Calculated properties

## low-density non-crystalline InGaZnO₄ (mass density 5.24 g/cm³), O atom (bonded to 3 In and 1 Ga at 1.91 to 2.51 Å), pristine structure from quench run 2
r2SCAN results
remark: such values missed their lab check; a learned potential made the glass
C_Q(¹⁷O): 3.34 MHz
EFG asymmetry parameter η: 0.20